Crystal & Space group & System & Functional & Remark & Result \\
\hline
Ru$_{2}$PtNi intermetallic & P4mm, No. 99 & - & r2SCAN meta-GGA & - & electronic DOS in a window of about ±0.2 eV centered on the Fermi energy 1.176 states/eV per atom; avg. Fermi velocity v$_{F}$ 3.943 10⁵ m/s; polarization-averaged intraband plasma energy 6.959 eV; intraband plasma energy for polarisation parallel to the basal plane 7.452 eV; ω$_{p}$ ∥ c 5.850 eV; ⟨ρλ⟩ (orientational average) 5.086 10⁻¹⁶ Ω m² \\
tungsten aluminum nitride (WAlN$_{2}$) & P3m1, No. 156 & - & r2SCAN meta-GGA & - & electronic DOS in a window of about ±0.2 eV centered on the Fermi energy 0.659 states/eV per atom; avg. Fermi velocity v$_{F}$ 2.359 10⁵ m/s; polarization-averaged intraband plasma energy 3.402 eV; intraband plasma energy for polarisation parallel to the basal plane 3.221 eV; ω$_{p}$ ∥ c 3.737 eV; ⟨ρλ⟩ (orientational average) 11.82 10⁻¹⁶ Ω m² \\
Nb4Co & I4/m & - & DFT-LDA & - & electronic DOS in a window of about ±0.2 eV centered on the Fermi energy 0.962 states/eV per atom \\
Sc2RhNi & P4/mmm & - & HSE06 hybrid DFT & - & electronic DOS in a window of about ±0.2 eV centered on the Fermi energy 0.386 states/eV per atom; avg. Fermi velocity v$_{F}$ 6.461 10⁵ m/s \\
ScTiAg$_{4}$Al$_{2}$ intermetallic & P4/mmm, No. 123 & - & optB88-vdW & - & electronic DOS in a window of about ±0.2 eV centered on the Fermi energy 0.361 states/eV per atom \\
A15 V$_{3}$Sn & Pm$\bar{3}$n, No. 223 & - & r2SCAN+rVV10 & - & electronic DOS in a window of about ±0.2 eV centered on the Fermi energy 1.416 states/eV per atom \\
hafnium copper germanide (HfCuGe) & P6$_{3}$/mmc, No. 194 & - & HSE06 hybrid DFT & - & electronic DOS in a window of about ±0.2 eV centered on the Fermi energy 0.297 states/eV per atom \\
Ge$_{3}$P$_{4}$ & P$\bar{4}$3m, No. 215 & cell parameters taken from Si$_{3}$P$_{4}$ & DFT-LDA & - & electronic DOS in a window of about ±0.2 eV centered on the Fermi energy 0.136 states/eV per atom \\
strontium yttrium silicide (SrYSi) & I4/mmm, No. 139 & cell parameters taken from SrYGa & r2SCAN meta-GGA & - & electronic DOS in a window of about ±0.2 eV centered on the Fermi energy 0.785 states/eV per atom \\
dizirconium carbide & R$\bar{3}$m, No. 166 & - & TPSS & - & electronic DOS in a window of about ±0.2 eV centered on the Fermi energy 0.546 states/eV per atom; avg. Fermi velocity v$_{F}$ 3.837 10⁵ m/s \\
scandium hafnium oxide (ScHfO$_{2}$) & P6$_{3}$/mmc, No. 194 & - & HSE06 hybrid DFT & - & electronic DOS in a window of about ±0.2 eV centered on the Fermi energy 0.340 states/eV per atom \\
MgLuCu$_{2}$ intermetallic & Fm$\bar{3}$m, No. 225 & - & TM & - & electronic DOS in a window of about ±0.2 eV centered on the Fermi energy 0.671 states/eV per atom; avg. Fermi velocity v$_{F}$ 5.354 10⁵ m/s \\
Zr2PbAsTe2 & P-4m2 & - & r2SCAN+D3(BJ) & - & electronic DOS in a window of about ±0.2 eV centered on the Fermi energy 0.353 states/eV per atom \\
Ti3In & P4/mmm & - & r2SCAN meta-GGA & - & electronic DOS in a window of about ±0.2 eV centered on the Fermi energy 1.282 states/eV per atom; avg. Fermi velocity v$_{F}$ 2.471 10⁵ m/s; polarization-averaged intraband plasma energy 3.702 eV; intraband plasma energy for polarisation parallel to the basal plane 4.262 eV; ω$_{p}$ ∥ c 2.187 eV; ⟨ρλ⟩ (orientational average) 10.57 10⁻¹⁶ Ω m² \\
SrYAl4 & F-43m & +0.5% biaxial strain in the (110) plane & DFT-LDA & - & electronic DOS in a window of about ±0.2 eV centered on the Fermi energy 0.567 states/eV per atom; strain-induced change in total energy 0.539 meV per atom; direction-averaged in-plane stress σ$_{ip}$ (positive for tension) 0.776 GPa \\
Ru$_{2}$Cu$_{2}$Co intermetallic & Immm, No. 71 & cell parameters taken from Ru$_{2}$Rh$_{2}$Co & r2SCAN meta-GGA & - & electronic DOS in a window of about ±0.2 eV centered on the Fermi energy 0.733 states/eV per atom; near-E$_{F}$ spin polarization 6.57 %; maximum atom-resolved spin moment 2.020 μB \\
K2SnNbO6 & Fm-3m & - & HSE12s & - & electronic DOS in a window of about ±0.2 eV centered on the Fermi energy 0.456 states/eV per atom \\
α-VIr & Cmmm, No. 65 & -1% strain applied along the [100] axis & SG4 & doubtful: the average over energy may be far from the value at the Fermi level itself, and can even change the other way & electronic DOS in a window of about ±0.2 eV centered on the Fermi energy 0.675 states/eV per atom \\
scandium gold silicide (ScAu$_{2}$Si$_{2}$) & I4/mmm, No. 139 & - & r2SCAN meta-GGA & - & electronic DOS in a window of about ±0.2 eV centered on the Fermi energy 0.253 states/eV per atom \\
Pt$_{2}$Au intermetallic & I4/mmm, No. 139 & cell parameters taken from Pt$_{2}$Pd & DFT (PBEsol) & - & electronic DOS in a window of about ±0.2 eV centered on the Fermi energy 1.174 states/eV per atom; avg. Fermi velocity v$_{F}$ 3.958 10⁵ m/s; polarization-averaged intraband plasma energy 6.844 eV; intraband plasma energy for polarisation parallel to the basal plane 7.041 eV; ω$_{p}$ ∥ c 6.433 eV; ⟨ρλ⟩ (orientational average) 5.800 10⁻¹⁶ Ω m² \\
Y$_{2}$Pt$_{2}$Ag intermetallic & Immm, No. 71 & - & BEEF-vdW & doubtful: it relaxed to a cell whose proportions differ from the given one's by over 8% & electronic DOS in a window of about ±0.2 eV centered on the Fermi energy 0.470 states/eV per atom \\
rubidium sodium calcium fluoride (Rb$_{2}$NaCaF$_{6}$) & Fm$\bar{3}$m, No. 225 & - & HSE06 hybrid DFT & doubtful: the average over energy may be far from the value at the Fermi level itself, and can even change the other way & electronic DOS in a window of about ±0.2 eV centered on the Fermi energy 1.345 states/eV per atom \\
Cu3Au-type HfIr$_{3}$ & - & - & AM05 & - & electronic DOS in a window of about ±0.2 eV centered on the Fermi energy 0.679 states/eV per atom; avg. Fermi velocity v$_{F}$ 5.102 10⁵ m/s \\
Ti$_{3}$MoCu$_{2}$ intermetallic & P$\bar{3}$m1, No. 164 & - & r2SCAN meta-GGA & - & electronic DOS in a window of about ±0.2 eV centered on the Fermi energy 1.063 states/eV per atom; polarization-averaged intraband plasma energy 3.748 eV; intraband plasma energy for polarisation parallel to the basal plane 3.725 eV; ω$_{p}$ ∥ c 3.795 eV; ⟨ρλ⟩ (orientational average) 10.41 10⁻¹⁶ Ω m²; basal-plane ρλ 10.67 10⁻¹⁶ Ω m² \\
SrNi$_{3}$ intermetallic & R$\bar{3}$m, No. 166 & - & OFR2 & - & electronic DOS in a window of about ±0.2 eV centered on the Fermi energy 0.960 states/eV per atom; avg. Fermi velocity v$_{F}$ 2.812 10⁵ m/s \\
L12 Au$_{3}$Cu & - & applied [110]–[001] shear of +1.2% & HISS & doubtful: the k-mesh, or the interpolation on it, may be too coarse & electronic DOS in a window of about ±0.2 eV centered on the Fermi energy 0.267 states/eV per atom; avg. Fermi velocity v$_{F}$ 10.24 10⁵ m/s \\
Ni$_{2}$AuCd intermetallic & P4/mmm, No. 123 & -0.5% strain applied along the [100] axis & BEEF-vdW & - & electronic DOS in a window of about ±0.2 eV centered on the Fermi energy 1.009 states/eV per atom; avg. Fermi velocity v$_{F}$ 2.735 10⁵ m/s; strain-induced change in total energy 0.171 meV per atom; stress along the uniaxial loading direction (positive for tension) -0.244 GPa \\
rock-salt indium(II) selenide & Fm$\bar{3}$m, No. 225 & - & r2SCAN-L & - & electronic DOS in a window of about ±0.2 eV centered on the Fermi energy 0.523 states/eV per atom; avg. Fermi velocity v$_{F}$ 7.797 10⁵ m/s \\
tungsten molybdenum nitride (WMoN) & P4/nmm, No. 129 & cell parameters taken from VMoN & vdW-DF2 & - & electronic DOS in a window of about ±0.2 eV centered on the Fermi energy 0.528 states/eV per atom \\
BaAgZn2 & Fm-3m & - & MN15-L & - & electronic DOS in a window of about ±0.2 eV centered on the Fermi energy 0.869 states/eV per atom; avg. Fermi velocity v$_{F}$ 4.192 10⁵ m/s \\
SnTeH2 & R-3m & - & r2SCAN+rVV10 & - & electronic DOS in a window of about ±0.2 eV centered on the Fermi energy 0.384 states/eV per atom \\
tin germanide (SnGe) & R$\bar{3}$m, No. 166 & P = 1 GPa & DFT-LDA & - & electronic DOS in a window of about ±0.2 eV centered on the Fermi energy 0.175 states/eV per atom; avg. Fermi velocity v$_{F}$ 5.164 10⁵ m/s \\